[r2SCAN+rVV10] OH-functionalized Si(111) surface with one group bonded to each top-layer Si, band of the rock of CH3 bonded to Si (mixed with the antisymmetric Si-C stretch of CH3 bonded to Si; the 2nd highest in wavenumber of 3 such; 2 modes per cell) at the reacting site after the step O-H* + SiMe3(NMe2) → O-SiMe3* + HNMe2, 1.2 nm² cell (remark: not checked against measurements; an idealized termination; the product may have lower forms): surface-normal component of the infrared intensity per cell = 0.2 km/mol
[DFT (PBEsol)] β-Si3N4(0001) surface terminated with 6.0 NH2 and 6.0 NH per nm², band of the Si-N stretch of NH2 bonded to Si (3 modes per cell) at the reacting site before the step N-H* + Ru(EtCp)(dmpd) → N-Ru(EtCp)* + Hdmpd (dmpd = 2,4-dimethylpentadienyl), 1.5 nm² cell (remark: not checked against measurements): surface-normal component of the infrared intensity per cell = 25 km/mol
[DFT (PBEsol)] Ir(111), with a quarter layer of O in fcc hollows (2×2), band of the skeletal bend at CH bonded to two C and Pt (mixed with the skeletal bend at C bonded to three C and Pt; one mode per cell) at the reacting site after the step Pt(MeCp)Me3 → C9H15Pt* + H* (Pt(MeCp)Me3 dissociates at a C-H bond of the ring's methyl), 1.0 nm² cell (remark: not checked against measurements; the product may have lower forms): surface-normal component of the infrared intensity per cell = 3.4 km/mol
[DFT (PBEsol)] low-cristobalite SiO2(101) (single-silanol coverage: 4.9 nm⁻²), band of the bend of OH bonded to Si (mixed with the Si-O stretch of OH bonded to Si; motion of the slab's own bonds; one mode per cell) at the reacting site before the step O-H* + GaMe3 → O-GaMe2* + CH4, 1.6 nm² cell (remark: not checked against measurements; rough, from few k-points): IR intensity per cell summed over both in-plane directions = 110 km/mol
[r2SCAN+rVV10] hydroxylated monoclinic HfO2(-111) with terminal and bridging OH densities of 2.3 and 2.3 nm⁻² respectively, band of the O-H stretch of hydrogen-bonded OH bonded to two Hf (2 modes per cell) at the reacting site before the step O-H* + ZrCl4 → O-ZrCl3* + HCl, 1.3 nm² cell (remark: not checked against measurements): surface-normal component of the infrared intensity per cell = 75 km/mol
[r2SCAN+rVV10] uncovered (110) face of molybdenum, band of the C-H stretch of CH3 bonded to C (the higher in wavenumber of 2 such; one mode per cell) at the reacting site before the step Et* → CH2=CH2* + H* (earlier: Et is adsorbed alone), 1.1 nm² cell (remark: not checked against measurements): surface-normal component of the infrared intensity per cell = 7.0 km/mol
[rev-vdW-DF2] amorphous InGaZnO4 with 6.9 OH per nm², band of the skeletal bend at C bonded to three C and N (mixed with the rock of CH3 bonded to C; the 2nd highest in wavenumber of 3 such; one mode per cell) at the reacting site before the step O-H* + O-SiH2(NHtBu)* → (O)2SiH2* + tBuNH2 (earlier: SiH2(NHtBu)2 binds at O-H and loses NHtBu as tBuNH2), 1.2 nm² cell (remark: not checked against measurements; one small patch, and a learned potential made the glass): surface-normal component of the infrared intensity per cell = 0.0 km/mol
[DFT (PBEsol)] uncovered GaAs(110), band of the rock of CH3 bonded to N (mixed with the umbrella of CH3 bonded to Si; the higher in wavenumber of 2 such; one mode per cell) at the reacting site after the step SiMe3(NMe2) → SiMe3* + NMe2*, 1.4 nm² cell (remark: not checked against measurements; the product may have lower forms; rough, from few k-points): IR intensity per cell summed over both in-plane directions = 58 km/mol
[rev-vdW-DF2] uncovered (0001) face of ruthenium, band of the bend of SiH bonded to three Ru (mixed with the wag of H bonded to Ru and Si; antisymmetric stretch of H bonded to Ru and Si; the 3rd highest in wavenumber of 3 such; one mode per cell) at the reacting site before the step Cl* + SiH3* → SiH3Cl (earlier: SiH3Cl dissociates at its bond to Cl), 1.0 nm² cell (remark: not checked against measurements): surface-normal component of the infrared intensity per cell = 0.4 km/mol
[r2SCAN+rVV10] hydroxylated α-Al2O3(1-102), with 4.1 terminal OH and 4.1 bridging OH per nm², band of the bend of OH bonded to Al (the lower in wavenumber of 2 such; one mode per cell) at the reacting site after the step O-H* + HfCl4 → O-HfCl3* + HCl, 1.2 nm² cell (remark: not checked against measurements; the product may have lower forms): surface-normal component of the infrared intensity per cell = 2.1 km/mol
[r2SCAN+rVV10] uncovered (111) face of rhodium, band of the symmetric Rh-C stretch of CH bonded to two C and Rh (mixed with the skeletal bend at CH bonded to two C and Rh; 2 modes per cell) at the reacting site after the step RuCp2 → Ru(C5H5)* + C5H5*, 1.0 nm² cell (remark: not checked against measurements; the product may have lower forms): surface-normal component of the infrared intensity per cell = 0.2 km/mol